Simulation summary

Ca3MnO4 in Cmmm by r2SCAN+U => computed band gap 3.47 eV